Computed values

Compound & Space group & Case & Theory & Remark & ¹⁹F hyperfine A-tensor eigenvalue with the smallest absolute value [MHz] & ¹⁹F principal hyperfine coupling constant (intermediate in magnitude) [MHz] & ¹⁹F hyperfine A-tensor eigenvalue with the largest absolute value [MHz] & Core spin-polarization component of the ¹⁹F isotropic HFCC [MHz] \\
\hline
4H-silicon carbide & P6_3mc, hexagonal & complex formed by a carbon-site vacancy and a fluorine atom occupying a carbon lattice site, 4H polytype, charge 0, spin 1/2, on the quasi-cubic site of C and the quasi-cubic site of C, about C1 symmetry, nucleus: F with 2 Si at 1.80 to 1.86 Å, part of the defect, 2.57 Å from the atom with the most spin & HSE06 & in a test radical the isotropic part was over 25% off the all-electron value & 1206 & 1214 & 1357 & -6.47 \\
bixbyite In2O3 & Ia-3 & F on O's site next to interstitial F, charge +1, spin 1/2, about C1 symmetry, nucleus: F with 3 In at 2.16 to 2.31 Å, 1 O at 2.39 Å and 1 F at 2.41 Å, part of the defect, 2.39 Å from the atom with the most spin & HSE06 & in a test radical the isotropic part was over 25% off the all-electron value & -39.3 & -40.5 & 161 & -45.8 \\
α-quartz silica & - & complex formed by an interstitial fluorine atom and an interstitial fluorine atom, charge -1, spin 1/2, about C1 symmetry, nucleus: F with 1 Si at 1.70 Å, part of the defect, 2.46 Å from the atom with the most spin & HSE06 & this charge is never the stable one; HSE06, which gave the structure, may spread the hole too far; in a test radical the isotropic part was over 25% off the all-electron value & -9.29 & -25.9 & -28.8 & 0.12 \\
wurtzite GaN & P63mc & interstitial F next to interstitial F, charge -1, spin 1/2, about Cs symmetry, nucleus: F with 1 Ga at 1.92 Å, part of the defect, 2.28 Å from the atom with the most spin, mean of 2 alike & HSE06 & in a test radical the isotropic part was over 25% off the all-electron value & 73.7 & 74.1 & 284 & -44.6 \\